Computed values

Compound; Space group; System; Method; Remark; Result
Ca2Ni3F12; R-3; -; PBE+U; -; ΔH_f -2.77 eV/atom
TlInI2; Amm2; -; DD-RSH-CAM with spin-orbit coupling; -; theoretical E_gap 1.76 eV
Cs2AgMnCl6; Fm-3m; -; r2SCAN+U+rVV10; -; "maximum magnetic moment on an individual atom 4.16 μB; J_s 0.18 T; absolute spin polarisation at the Fermi level 100 %; energy of the lowest non-ferromagnetic order relative to the ferromagnetic state 69 meV per magnetic atom"
Cr2Mn3Ni9P7; P-6; -; r2SCAN; the magnetic order is undecided; total magnetic moment per atom 0.50 Bohr magnetons per atom
K2InCl3; Cmmm; -; DD-RSH-CAM with spin-orbit coupling; -; theoretical E_gap 5.06 eV
CuMnF4; P1; element: Cu; r2SCAN+U+V (U and V by linear response); -; largest magnetic moment on any atom calculated with r2SCAN+U+V 4.23 μB
BrCl; Pbam; -; HSE06; -; theoretical E_gap 2.51 eV
RhSeI; P3m1; -; HSE06; -; "theoretical smallest direct band-gap energy E_g,dir 1.59 eV; theoretical energy gap including spin-orbit interaction 0.63 eV"